Computed values

According to r2SCAN meta-GGA, MoBe4C3 (space group P63/mmc) (temperature: 300) has a lattice thermal conductivity in its best direction at 300 K by the Boltzmann equation in r2SCAN of 62.64 W/(m K), a mean lattice thermal conductivity with one isotope of each element at 300 K by the Boltzmann equation in r2SCAN of 55.12 W/(m K), a share of the heat-carrying phonons' scattering that is by four-phonon collisions at 300 K by the Boltzmann equation in r2SCAN of 2.0 %, a free path beyond which half of the heat is carried at 300 K by the Boltzmann equation in r2SCAN of 102.6 nm, a lattice thermal conductivity along a at 300 K by the Boltzmann equation in r2SCAN of 62.64 W/(m K) and a lattice thermal conductivity along b at 300 K by the Boltzmann equation in r2SCAN of 62.64 W/(m K).
According to r2SCAN+rVV10, Cl3Cs2ISi (space group Pnma, #62) (window: 120 400) (remark: with a line 73% as strong at 387 cm⁻¹) has a strongest Raman line between 120 and 400 cm⁻¹ of 352 cm⁻¹.
At the r2SCAN+rVV10 level, Ge2I2Te (space group R-3m, #166) shows a magnetic moment of 0.00 μB/atom.
According to r2SCAN meta-GGA, the (102) surface of chalcopyrite LiInTe2 (space group I-42d) has a surface energy of 0.36 J/m2.
According to r2SCAN, for the best-conducting or the mean polarisation, O12Sr4Ta3Ti (space group Cmmm, #65) has an energy of the lowest plasmon for the best-conducting or the mean polarisation of 2.08 eV.
At the r2SCAN meta-GGA level, Cs2Pd3PtSe6 (space group R-3m) shows a volume of 28.6 Å³/atom.
According to r2SCAN meta-GGA, AgCuP4 (space group P21, #4) has a bulk modulus of 82 GPa.
According to r2SCAN+U, FeO8V3 (space group P1, #1) has a formation energy of -2.23 eV/atom.